Simulation summary

Within PET-MAD-S 1.6 (machine-learned potential), Ag2Zn3 (space group #166) is found to have a heat of formation of -0.04 eV atom⁻¹.
Within SevenNet-0 (machine-learned potential), MoCu4Al3 (space group P4/mmm) is found to have a heat of formation of -0.16 eV atom⁻¹.
HfZrS2Te2 (space group #8) was studied in rev-vdW-DF2, where its heat of formation equals -1.35 eV atom⁻¹.
CaMgRh2C2 (space group #69) was studied in GGA-PBEsol, where its heat of formation equals 0.13 eV atom⁻¹.